Calculations on α-MnMoO4 with r2SCAN+U (remark: has imaginary modes) yield a most imaginary phonon frequency of -39 cm-1, a highest phonon frequency of 986 cm-1 and a highest longitudinal phonon frequency at gamma of 985 cm-1.